Calculated properties

compound & symmetry & case & theory & remark & surface energy [J m⁻²] \\
\hline
(11$\bar{2}$0)-oriented NaScS$_2$ surface & R$\bar{3}$m & t$_{film}$ = 3.7 Å & hybrid DFT (HSE06) & - & 0.58 \\
(11$\bar{2}$0)-oriented AuSn$_2$Bi surface & R$\bar{3}$m & t$_{film}$ = 6.4 Å & DFT (r2SCAN) & - & 0.52 \\
(100)-oriented Ti$_2$Pd$_2$In surface & P4/mbm & t$_{film}$ = 11.0 Å & HISS & doubtful: it includes the strain energy of another functional's geometry & 1.91 \\
CaPtGeSi2 & I4mm & (100) surface, 12.8 Å film & r2SCAN+SOC & - & 0.92 \\
(110)-oriented HfZr$_5$In$_4$ surface & P4/mmm & t$_{film}$ = 6.6 Å & r2SCAN+SOC & doubtful: it includes the strain energy of another functional's geometry & 1.47 \\
Hf2CuGe & P21/m & (001) surface, 14.0 Å film & DFT (r2SCAN) & - & 2.31 \\
(11$\bar{2}$0)-oriented In$_3$Al$_2$N$_2$P$_3$ surface & R3m & t$_{film}$ = 3.8 Å & optB88-vdW & doubtful: it includes the strain energy of another functional's geometry & 0.82 \\
(100)-oriented In$_2$Se surface & C2/m & t$_{film}$ = 9.1 Å & DFT (r2SCAN) & doubtful: it includes the strain energy of another functional's geometry & 0.31 \\
(0001)-oriented MoGe$_2$ surface & P6$_2$22 & t$_{film}$ = 9.0 Å & MACE-MPA-0 (machine-learned potential) & - & 1.12 \\
Sc2IrCoGa4 & Amm2 & (010) surface, 6.1 Å film & PET-OMat-S (machine-learned potential) & - & 1.44 \\
(10$\bar{1}$0)-oriented 2H delafossite CuAlO$_2$ surface & - & t$_{film}$ = 9.9 Å & DFT (PBEsol) & - & 1.08 \\
(001)-oriented Ru$_2$Si surface & C2/m & t$_{film}$ = 21.7 Å & DFT (r2SCAN) & - & 2.57 \\